compound & space group & method & remark & formation energy referenced to the R-3m phases of PtCoO$_{2}$ and CuCoO$_{2}$ [meV/atom] \\
\hline
CuPt$_{3}$Co$_{4}$O$_{8}$ & R-3m, no. 166 & OFR2 & doubtful: it includes the strain energy of another functional's geometry & 9.478 \\